4-atom Ta cluster on the bare TaC(100) surface, most stable cluster geometry obtained, surface reaction not included by r²SCAN+rVV10 (remark: this method missed its lab check; rests on an intact structure that is metastable against reacting with the surface) => dissociation energy for loss of one atom as an isolated adatom 3.41 eV
a 4-atom W cluster on bare TiC(100), lowest form found, unreacted with the surface by r²SCAN+rVV10 (remark: this method missed its lab check; rests on an intact structure that is metastable against reacting with the surface) => dissociation energy for loss of one atom as an isolated adatom 2.97 eV
6-atom Ag cluster on α-cristobalite SiO2(101) with 4.9 F per 100 Å², most stable cluster geometry obtained, surface reaction not included by r²SCAN+rVV10 (remark: this method missed its lab check; the program warned about an electronic state) => dissociation energy for loss of one atom as an isolated adatom 2.31 eV
5-atom Ni cluster on the bare NiAl(110) surface, most stable cluster geometry obtained, surface reaction not included by RPBE (remark: the same calculation in r2SCAN+rVV10 missed its lab check; a larger cell may hold a lower, longer shape) => dissociation energy for loss of one atom as an isolated adatom 0.49 eV
Mo5 cluster adsorbed on monolayer MoSe2, most stable cluster geometry obtained, surface reaction not included by r²SCAN+rVV10 (remark: this method missed its lab check; rests on an intact structure that is metastable against reacting with the surface) => dissociation energy for loss of one atom as an isolated adatom 3.19 eV, E_frag (3 + 2 atoms, fragments adsorbed) 4.15 eV
Ag_6/Ge(100)-p(2×2), clean, asymmetric dimers, most stable cluster geometry obtained, surface reaction not included by GGA-PBEsol (remark: the same calculation in r2SCAN+rVV10 missed its lab check; may include a change of the surface itself; an atom lies within the surface) => dissociation energy for loss of one atom as an isolated adatom 0.70 eV
6-atom tungsten cluster on the (111) surface of rhodium, most stable cluster geometry obtained, surface reaction not included by GGA-PBEsol (remark: the same calculation in r2SCAN+rVV10 missed its lab check; a larger cell may hold a lower, longer shape; rests on an intact structure that is metastable against reacting with the surface) => dissociation energy for loss of one atom as an isolated adatom 0.76 eV
Mo_4 on clean β-Mo2N(001), most stable cluster geometry obtained, surface reaction not included by GGA-PBEsol (remark: the same calculation in r2SCAN+rVV10 missed its lab check; rests on an intact structure that is metastable against reacting with the surface) => dissociation energy for loss of one atom as an isolated adatom 1.62 eV, E_frag (2 + 2 atoms, fragments adsorbed) 2.15 eV